Computed values

compound & symmetry & case & method & remark & enthalpy of formation [eV atom⁻¹] \\
\hline
AlAg$_{2}$PbSe$_{4}$ & I222 & - & r2SCAN meta-GGA & - & -0.5 \\
Ga$_{3}$Al$_{3}$N$_{5}$As & P3m1 & - & GGA-PBEsol & - & -0.9 \\
Al$_{4}$CoRh$_{2}$Ir & R-3m & - & GGA-PBEsol & - & -0.9 \\
BiLa$_{6}$SbO$_{6}$ & Cm & - & MACE-MPA-0 (machine-learned potential) & - & -2.9 \\
C4H8N10O8 & P-1 & - & HSE06+D3(BJ) & - & -0.1 \\
monoclinic TaLaO$_{4}$ & - & - & MS0 & doubtful: it includes the strain energy of another functional's geometry & -3.4 \\
Au$_{3}$La$_{4}$Ge & Pmm2 & - & mBEEF & - & -0.9 \\
ordered Ag$_{4}$Al$_{1.5}$Ga$_{1.5}$ & Pm & 42% unlike-species pairs, Pm ordering & GGA-PBEsol & - & 0.0 \\